Simulation summary

Cs₂TiBrI₄Cl in Cm; PET-MAD-S 1.6+D3(BJ) (machine-learned potential); formation energy: -1.7 eV per atom
Ti₂CN in R-3m; r²SCAN (remark: doubtful: it includes the strain energy of another functional's geometry); formation energy: -1.5 eV per atom
WMoS2Se2 in Pm; MS2 (remark: doubtful: it includes the strain energy of another functional's geometry); formation energy: -0.7 eV per atom
Hf₃Ti₂CN₄ in R3m; MACE-MPA-0 (machine-learned potential); formation energy: -1.7 eV per atom
RbCd₄As₃ in P4/mmm; LAK (remark: doubtful: it includes the strain energy of another functional's geometry); formation energy: -0.3 eV per atom
Rh₂CdPbGe₂ in Cm; GGA-PBE; formation energy: -0.1 eV per atom
TaNbV₂O₁₀ in Pm; r²SCAN; formation energy: -2.7 eV per atom
BiOI in Pnma; LDA (remark: doubtful: it includes the strain energy of another functional's geometry); formation energy: -1.0 eV per atom
SnP₂S₆ in R3; PET-OMat-S+D3(BJ) (machine-learned potential); formation energy: -0.4 eV per atom
WTiSe₄ in Pmma; PBE+rVV10L (remark: doubtful: it includes the strain energy of another functional's geometry); formation energy: -0.7 eV per atom
HfZrTi₄V₂Si₈ in Cmmm; MS2 (remark: doubtful: it includes the strain energy of another functional's geometry); formation energy: -0.4 eV per atom
Al6Co2Ni in P-31m; PET-OMat-S (machine-learned potential); formation energy: -0.2 eV per atom